CaCrIn₅ (space group P4/mmm, No. 123) by r²SCAN → states at the Fermi level 0.36 per eV per atom